Computed values

MgCu2Ag(001) (Pmmn, No. 59) by learned potential, on a structure that it relaxed and DFT didn't => adsorption energy of C by a learned potential, which relaxed the structure 3.75 eV, adsorption energy of CO by a learned potential, which relaxed the structure -0.18 eV, adsorption energy of C less that of CO by a learned potential, which relaxed the structure 3.93 eV
ErNiIn2(010) (Cmcm, No. 63) by PET-MAD, on a structure that it relaxed and DFT didn't => adsorption energy of C by a learned potential, which relaxed the structure 2.34 eV, adsorption energy of CH3 by a learned potential, which relaxed the structure 0.31 eV, adsorption energy of C less that of CH3 by a learned potential, which relaxed the structure 2.04 eV
MoNiSi(210) (Pnma, No. 62) by PET-MAD, on a structure that it relaxed and DFT didn't => adsorption energy of C by a learned potential, which relaxed the structure 1.83 eV, adsorption energy of O by a learned potential, which relaxed the structure -0.89 eV, adsorption energy of C less that of O by a learned potential, which relaxed the structure 2.72 eV
TcMn3Sb2(001) (P-4m2, No. 115) by PET-MAD, on a structure that it relaxed and DFT didn't => adsorption energy of C by a learned potential, which relaxed the structure 3.12 eV, adsorption energy of CO by a learned potential, which relaxed the structure -2.17 eV, adsorption energy of C less that of CO by a learned potential, which relaxed the structure 5.28 eV
Pd7InPo2(001) (I4/mmm, No. 139) by PET-MAD, on a structure that it relaxed and DFT didn't => adsorption energy of C by a learned potential, which relaxed the structure 4.12 eV, adsorption energy of CO by a learned potential, which relaxed the structure -0.99 eV, adsorption energy of C less that of CO by a learned potential, which relaxed the structure 5.11 eV
PdGa5(110) (I4/mcm, No. 140) by PET-MAD, on a structure that it relaxed and DFT didn't => adsorption energy of C by a learned potential, which relaxed the structure 3.22 eV, adsorption energy of CH3 by a learned potential, which relaxed the structure 0.28 eV, adsorption energy of C less that of CH3 by a learned potential, which relaxed the structure 2.94 eV
ZrAu3(001) (Pmmn, No. 59) by learned potential, on a structure that it relaxed and DFT didn't => adsorption energy of C by a learned potential, which relaxed the structure 2.48 eV, adsorption energy of CO by a learned potential, which relaxed the structure -1.11 eV, adsorption energy of C less that of CO by a learned potential, which relaxed the structure 3.59 eV
ThCu2Sn(11-20) (P6_3/mmc, No. 194) by PET-MAD, on a structure that it relaxed and DFT didn't => adsorption energy of C by a learned potential, which relaxed the structure 1.77 eV